First-principles data

Compound, Space group, Functional, Remark, Formation enthalpy [eV atom⁻¹]
Cd2Zn3Te5, R3m, DFT (LDA), doubtful: it includes the strain energy of another functional's geometry, -0.34
Ba2SrH3O3Br3, R3, DFT-PBEsol, -, -2.10